m-HfO2, (H_{i} + La_{Hf}) complex, net spin 0 μB at charge 0 and 1 μB at charge -1
functional: DD-r2SCAN
remark: one charge is never the lowest (negative U); from an extrapolated curve; such barriers missed their lab check, and real ones can be far lower
classical electron trapping barrier from configuration-coordinate potential energy curves, defect charge 0 before capture: 0.07 eV
Marcus-theory energy barrier to electron capture, initial charge 0: 0.07 eV